First-principles data

r²SCAN predicts that a slab cut parallel to the (101̄0) plane of YPt₂Sn (ca. 12 Å thick, outermost platinum exchanged for palladium) has a WF of 3.46 eV.